compound, symmetry, system, functional, mean density of states in a window of roughly ±0.2 eV centred on EF [states/eV per atom]
BaPbZrNbO6, P4mm, under 5 GPa pressure, revTPSS, 0.257